{"compound": "Na₄H₂O₂BrCl", "space_group": "#6", "system": "uniaxial strain ∥ [010]: -1%", "method": "r²SCAN", "remark": "without LO-TO splitting", "highest phonon wavenumber at q = 0 (without LO–TO splitting) [cm⁻¹]": 3769}
{"compound": "Zr₅TaSi₄", "space_group": "#83", "method": "GGA-PBEsol", "N(E) within ~0.2 eV of EF [states/eV per atom]": 0.623, "Hill shear modulus [GPa]": 103.0, "Hill Young's modulus EH [GPa]": 252.5, "elastic modulus C11 [GPa]": 310.7, "elastic modulus C12 [GPa]": 74.48, "elastic modulus C13 [GPa]": 102.2}